Cu3AsS4 in I-42m, at 1.5 GPa by DFT-r2SCAN → lattice constant a 5.227 Å, lattice constant c 10.41 Å, density 4.598 g/cm³, mean distance to the nearest neighbour 2.253 Å, shortest distance from S to its first shell of neighbours 2.245 Å, longest distance from S to its first shell of neighbours 2.284 Å; vs experiment: Cu3AsS4 (I-42m) at ambient pressure: a = 5.289 Å; Cu3AsS4 (luzonite, I-42m) at ambient pressure: density 4.478 g/cm³ (X-ray density)
monoclinic AgCu in No. 11, uniaxial [001] strain of +0.75% by TM → density of states within about 0.2 eV of the Fermi level 0.315 states/eV per atom
NpS2 in P4/nmm by DFT-r2SCAN → volume 21 Å³/atom
Li2CaY3S6 in C2/m by r²SCAN-L → computed band gap 0.0 eV